monoclinic Li3GaP2O8 (C2/m, #12) | r2SCAN+D4 (remark: doubtful: it includes the strain energy of another functional's geometry) | formation energy -2.53 eV per atom
rhombohedral MgCd2Zn2O5 (R3m, #160) | r2SCAN0 | calculated band gap 2.72 eV